Task: estimate the r²SCAN+rVV10 result for a neutral Sb vacancy in Sc3C2Sb (space group P63/mmc) (36-atom cell) (remark: doubtful: the average over energy may be far from the value at the Fermi level itself, and can even change the other way).
Answer: near-Fermi-level density of states (DOS, window half-width ≈ 0.4 eV) 0.508 states/eV per atom

Q: What does PBEsol give for Cl1 I1 O2 Pu2 (space group P4mm) (remark: doubtful)?
A: The near-Fermi-level density of states (DOS, window half-width ≈ 0.4 eV) is 1.821 states/eV per atom and the spin polarization around the Fermi energy is 100 %.

Q: What does r²SCAN+rVV10 give for Ca2Au3InAl4 intermetallic (space group P-4m2)?
A: The near-Fermi-level density of states (DOS, window half-width ≈ 0.4 eV) is 0.394 states/eV per atom.

Task: estimate the r²SCAN+SOC result for Au12Ge (space group Im-3).
Answer: near-Fermi-level density of states (DOS, window half-width ≈ 0.4 eV) 0.333 states/eV per atom

Task: estimate the MS-B86bl result for C substituting for N (site 2 of 2) in Ti4N3 (space group I4/mmm) (16.7% C).
Answer: near-Fermi-level density of states (DOS, window half-width ≈ 0.4 eV) 0.538 states/eV per atom

Q: What does PBEsol give for a neutral Au vacancy (4-fold site) in Ba2Au3Sn4Ge (space group P-4m2) (30-atom cell)?
A: The near-Fermi-level density of states (DOS, window half-width ≈ 0.4 eV) is 0.408 states/eV per atom.

Task: estimate the PBEsol result for Ta5Ru6Pt (space group C2/m) (remark: doubtful: it relaxed to a cell whose proportions differ from the given one's by over 8%).
Answer: near-Fermi-level density of states (DOS, window half-width ≈ 0.4 eV) 0.619 states/eV per atom

Q: What does PBEsol give for Nb-site vanadium (site 2 of 2) in TaNb2N3 (tantalum niobium nitride) (space group Imm2) (1 in 8)?
A: The near-Fermi-level density of states (DOS, window half-width ≈ 0.4 eV) is 0.145 states/eV per atom.

Q: What does PBEsol give for Sr3InO (space group Pm-3m) (remark: doubtful: the average over energy may be far from the value at the Fermi level itself, and can even change the other way)?
A: The near-Fermi-level density of states (DOS, window half-width ≈ 0.4 eV) is 0.689 states/eV per atom.

Q: What does OFR2 give for a neutral In-on-Hf antisite in Hf6InN (hafnium indium nitride) (space group R-3) (32-atom cell)?
A: The near-Fermi-level density of states (DOS, window half-width ≈ 0.4 eV) is 0.780 states/eV per atom.

Task: estimate the PBEsol result for Ga-site Si (8-fold site) in MgNi4Ga3 intermetallic (space group R-3m) (1 in 12).
Answer: near-Fermi-level density of states (DOS, window half-width ≈ 0.4 eV) 0.458 states/eV per atom

Q: What does PBEsol give for a neutral Ti-on-Ag antisite (site 1 of 2) in TiAu12Ag3 intermetallic (space group P4/mmm) (32-atom cell)?
A: The near-Fermi-level density of states (DOS, window half-width ≈ 0.4 eV) is 0.658 states/eV per atom, the spin polarization around the Fermi energy is 19.86 %, the total spin moment m_s of the cell is 2.84 Bohr magnetons and the maximum local spin moment is 0.748 Bohr magnetons.